Calculated properties

slab model of the tetragonal ZrO2 (100) surface (P42/nmc, free-standing, 5 cation layers), indices defined for lattice constants 3.6, 3.6, 5.2 Å, nothing adsorbed
functional: HSE06 on r2SCAN+rVV10 geometries
remark: this method missed its lab check; the k-mesh can miss a band edge
ionization energy from the bulk VBM averaged over both surfaces: 6.71 eV